Within GFN1-xTB (tight binding), Mo$_4$S$_7$Se in P3m1 (remark: doubtful: it relaxed to a cell whose proportions differ from the given one's by over 8%) is found to have a hole mass (harmonic mean over directions) of 1.097 m_e, a shear modulus (Hill average) of 23.73 GPa, a Young's modulus (Hill average) of 61.77 GPa, an elastic constant C11 of 145.8 GPa and an elastic constant C12 of 41.74 GPa.
CaAl$_2$ZrO$_6$ in P4/mmm (keeping the SrAl$_2$ZrO$_6$ lattice) was studied in DFT-PBEsol, where its mean electron effective mass equals 0.60 m_e.
InGa$_3$As$_4$ in Amm2 (+3% biaxial strain parallel to (001)) was studied in B3PW91, where its calculated band gap equals 0.66 eV. In the lab, In0.25Ga0.75As (alloy, F-43m) shows a band gap of 1.18 eV (film, strained on GaAs, optical measurement).
HfSnGe$_2$O$_8$ in Cmm2 (-2.4% biaxial strain parallel to (010)) was studied in mBJ, where its calculated band gap equals 4.16 eV.